Computed values

We ran r2SCAN+rVV10 on monoclinic SbS2 (space group C2/m, monoclinic) and found that its lowest optical vibration is 22 cm⁻¹ and its highest vibration at Γ, with the longitudinal shift is 482 cm⁻¹.

When orthorhombic LiBiTe2 (space group Fdd2, orthorhombic) is calculated with r2SCAN+rVV10, the lowest optical vibration is 37 cm⁻¹ and the highest vibration at Γ, with the longitudinal shift is 225 cm⁻¹.

We ran PBEsol+U on orthorhombic Ti16O31 (space group Amm2, orthorhombic) and found that its lowest optical vibration is -1071 cm⁻¹.

We ran r2SCAN+U on tetragonal FeNbO4 (space group P-42_1m, tetragonal) and found that its lowest optical vibration is 81 cm⁻¹.